We ran HSEsol on double perovskite Ba2CaTeO6 and found that its magnetic moment is 0.00 μB/atom.
We ran r²SCAN on NaTbSi2O6 (P-1, #2) (remark: 4f moments left out) and found that its magnetic moment is 0.00 μB/atom.
We ran r²SCAN on the Zr-Ag-Al compound Zr12AgAl3 (P4/mmm, #123) and found that its magnetic moment is 0.00 μB/atom.
When Na4CrO5 (I4) is calculated with r²SCAN+U, the magnetic moment is 0.00 μB/atom.
When the bismuth gallium oxide BiGaO3 (R3c, #161) is calculated with HSE, the magnetic moment is 0.00 μB/atom.
When NaCl-type RhH is calculated with r²SCAN, the magnetic moment is 0.36 μB/atom.
We ran HSEsol on the barium chromium rhodium fluoride Ba8CrRh7F40 (P-1, #2) (remark: the magnetic order is undecided) and found that its magnetic moment is 0.05 μB/atom.
When K7LiCa8Bi8Cl48 (P1, #1) is calculated with HSEsol, the magnetic moment is 0.00 μB/atom.
We ran r²SCAN on Ni5GeSe2 (I4/mmm, #139) (remark: the magnetic order is undecided) and found that its magnetic moment is 0.00 μB/atom.
We ran r²SCAN+rVV10 on the tantalum iridium silicide TaIrSi (Pnma, #62) and found that its magnetic moment is 0.00 μB/atom.
We ran HSE06+D3 on KInTe2 (I4/mcm) and found that its magnetic moment is 0.00 μB/atom.
We ran r²SCAN on the Fe-Co compound Fe5Co2 (R-3m, #166) and found that its magnetic moment is 2.47 μB/atom.
We ran HSEsol on Ga16Te8Se31S (Cm) and found that its magnetic moment is 0.00 μB/atom.
When the Ca-Cu compound Ca2Cu3 (Cmcm, #63) is calculated with r²SCAN, the magnetic moment is 0.00 μB/atom.
When FeB-type HfSi is calculated with GGA-PBEsol, the magnetic moment is 0.00 μB/atom.
We ran r²SCAN on Co2Te3O8 (C2/c, #15) and found that its magnetic moment is 0.00 μB/atom.
When Ce2W2Si2C (C2/m, #12) is calculated with r²SCAN, the magnetic moment is 0.00 μB/atom.
When the Ca-Pd compound Ca6Pd5 (Immm, #71) is calculated with r²SCAN, the magnetic moment is 0.00 μB/atom.
When the Ba-Ir-Zn compound Ba3Ir2Zn7 (I4/mmm, #139) is calculated with r²SCAN+rVV10, the magnetic moment is 0.00 μB/atom.
We ran r²SCAN on the Ca-Hg-Sn compound CaHg3Sn (Pm-3m, #221) and found that its magnetic moment is 0.00 μB/atom.
When the zinc beryllium oxide Zn15BeO16 (Cm, #8) is calculated with r²SCANh, the magnetic moment is 0.00 μB/atom.
We ran optB86b-vdW on zinc blende GaAs (F-43m, #216) and found that its magnetic moment is 0.00 μB/atom.
We ran r²SCAN+rVV10 on the magnesium phosphide MgP4 (P21/c, #14) and found that its magnetic moment is 0.00 μB/atom.
We ran r²SCAN+rVV10 on Ac2Ge2Te (R-3m) and found that its magnetic moment is 0.00 μB/atom.
We ran r²SCAN on the magnesium niobium oxide Mg5Nb5O17 (Pnnm, #58) and found that its magnetic moment is 0.00 μB/atom.
When the Cr-Mn-Pt compound CrMnPt6 (P4/mmm, #123) is calculated with r²SCAN (remark: the magnetic order is undecided), the magnetic moment is 0.00 μB/atom.
We ran r²SCAN on MgZn15Si8O40 (P1) and found that its magnetic moment is 0.00 μB/atom.
When the cadmium indium telluride Cd3In2Te6 (C2, #5) is calculated with r²SCAN+rVV10, the magnetic moment is 0.00 μB/atom.
When the scandium indium sulfide ScInS2 (P63/mmc, #194) is calculated with r²SCAN, the magnetic moment is 0.00 μB/atom.
When Re2Si (I4/mmm) is calculated with r²SCAN, the magnetic moment is 0.00 μB/atom.
We ran r²SCAN on the Dy-Tc-Fe compound DyTcFe (Imma, #74) (remark: 4f moments left out) and found that its magnetic moment is 0.00 μB/atom.
When HgGa4Sb4Te (R3m, #160) is calculated with HSE06+D3, the magnetic moment is 0.00 μB/atom.